DFT results

compound, symmetry, system, theory, remark, highest Γ-point phonon frequency [cm-1]
Sn5Si7, "Cm, No. 8", -, GGA-PBEsol, without LO-TO splitting, 466
Cs2ThBr5I, I4mm, -0.8% uniaxial strain along [100], PET-MAD-S 1.6 (machine-learned potential), without LO-TO splitting, 181
Zn2Si, "Fm-3m, No. 225", -, GGA-PBEsol, without LO-TO splitting, 254
Ag3InSnBi, R3, -, r²SCAN, without LO-TO splitting, 186